When a solid solution of potassium in copper at a temperature of 750 K is calculated with DFT (r2SCAN), the free energy of segregation to grain boundaries is -1.81 eV, the segregation energy at the deepest site is -1.99 eV and the volume added per dissolved atom is 16.7 Å³.